Simulation summary

formula  symmetry  experimental value  functional  remark  result
Al2Ta3Si4  Fddd  -  r2SCAN  -  density 8.74 g/cm³; energy above competing phases 50 meV/atom; cohesive energy 5.93 eV/atom; states at Fermi level 0.17 per eV per atom
TiBe  Pm-3m  -  PBEsol  -  density 3.85 g/cm³; energy above competing phases -1 meV/atom; states at Fermi level 0.22 per eV per atom
Zr2CoCuSn2  I-42d  -  r2SCAN  -  shear modulus 75 GPa; Young's modulus 189 GPa
RhAgS2  P21/m  -  r2SCAN  -  bulk modulus 98 GPa
MgBa4Si2N6  Fddd  -  HSE06  -  calculated least direct gap 2.73 eV
Zn9Ni2Y3  Immm  -  r2SCAN  -  bulk modulus 92 GPa
AlCuY  P-62m  -  derived from the RPA on the volume (on r2SCAN's orbitals)  -  density by the RPA 5.27 g/cm³
hexagonal CdTe  P63mc  CdTe (F-43m): linear thermal expansion coefficient 4.9 10⁻⁶/K (300 K); CdTe (zincblende, F-43m): linear thermal expansion coefficient 4.9 10⁻⁶/K (average), Grüneisen parameter -0.85 (low-temperature limit, from thermal expansion)  a learned potential, quasi-harmonic to first order, on a structure that the potential relaxed and DFT didn't  -  mean linear thermal expansion at 300 K by a learned potential 4.8 10⁻⁶/K; mean linear thermal expansion from 300 to 1000 K by a learned potential 5.1 10⁻⁶/K; mean Grüneisen parameter at 300 K by a learned potential 0.55; thermal pressure coefficient at 300 K by a learned potential 0.65 MPa/K; thermal expansion along a at 300 K by a learned potential 4.8 10⁻⁶/K; thermal expansion along b at 300 K by a learned potential 4.8 10⁻⁶/K
Sn2BaCl6  P-31m  -  r2SCAN+rVV10  -  bulk modulus 25 GPa
GaTa5B2  I4/mcm  -  r2SCAN  -  energy of formation -0.6 eV/atom
FeNi2SbO6 (10-14)  R3  -  r2SCAN+U  may be polar  surface energy 1.6 J/m2